First-principles data

crystal & system & functional & remark & result \\
\hline
Ru(dmbd)(CO) adsorbed on Ru(10-15) & dmbd: 2,3-dimethylbutadiene & optB88-vdW//rev-vdW-DF2 & the same calculation in rev-vdW-DF2 missed its lab check & E$_{form}$ using solid Ru and CH$_4$, H$_2$O and H$_2$ gases as references 3.94 eV \\
MoO(OH)Cl$_2$* on Mo(110) & - & RPBE//rev-vdW-DF2 & the same calculation in rev-vdW-DF2 missed its lab check & E$_{form}$ using solid Mo and HCl, H$_2$O and H$_2$ gases as references -3.18 eV \\